| Crystal | Space group | Method | ρ_calc [g/cm^3] | Formation energy with respect to competing phases [meV atom⁻¹] | Cohesive energy [eV atom⁻¹] | Electronic DOS g(EF) [per eV per atom] |
|---|---|---|---|---|---|---|
| RbPt2 | Fd-3m | r2SCAN meta-GGA | 12.85 | 164 | 4.15 | 0.39 |